DFT results

2H-MoSe₂ (P63/mmc) with a substitutional Sn_Mo density of 6.7×10²⁰ cm⁻³ (4.17% of the Mo sublattice), layered bulk, neutral dopants in a periodic supercell, undoped r2SCAN+rVV10 lattice parameters, without SOC
functional: LAK on r²SCAN+rVV10 geometries
remark: not checked against measurements
energy of the conduction valley at 0.25 of the way from K to H relative to the band edge (undoped host): 0.172 eV
change on doping in the energy of the conduction valley at 0.25 of the way from K to H relative to the band edge: 0.064 eV
depth of the valence valley at K below the valence band edge (undoped host): 0.315 eV

2H-WS₂ (P63/mmc) with a substitutional Ru_W density of 7.7×10²⁰ cm⁻³ (4.17% of the W sublattice), 3D bulk layered phase, charge-neutral ordered dopants, undoped r2SCAN+rVV10 cell, mm2 dopant site, no spin-orbit
functional: TASK on r²SCAN+rVV10 geometries
remark: not checked against measurements; another form is close in energy, and other methods may prefer it
energy of the conduction valley at 0.25 of the way from K to H relative to the band edge (undoped host): 0.023 eV
change on doping in the energy of the conduction valley at 0.25 of the way from K to H relative to the band edge: -0.040 eV

2H-MoSe₂ (P63/mmc) with a substitutional Mn_Mo density of 6.7×10²⁰ cm⁻³ (4.17% of the Mo sublattice), 3D bulk layered phase, charge-neutral ordered dopants, undoped r2SCAN+rVV10 cell, mm2 dopant site, no spin-orbit
functional: r²SCAN on r²SCAN+rVV10 geometries
remark: not checked against measurements; another form is close in energy, and other methods may prefer it
energy of the conduction valley at 0.25 of the way from K to H relative to the band edge (undoped host): 0.179 eV
change on doping in the energy of the conduction valley at 0.25 of the way from K to H relative to the band edge: 0.020 eV
depth of the valence valley at K below the valence band edge (undoped host): 0.322 eV

2H-WSe₂ (P63/mmc) with a substitutional Zr_W density of 6.7×10²⁰ cm⁻³ (4.17% of the W sublattice), layered bulk, neutral dopants in a periodic supercell, undoped r2SCAN+rVV10 lattice parameters, without SOC
functional: HSE06 on r²SCAN+rVV10 geometries
remark: not checked against measurements; its carriers are neither clearly free nor bound
energy of the conduction valley at 0.25 of the way from K to H relative to the band edge (undoped host): 0.256 eV
change on doping in the energy of the conduction valley at 0.25 of the way from K to H relative to the band edge: 0.023 eV
depth of the valence valley at K below the valence band edge (undoped host): 0.190 eV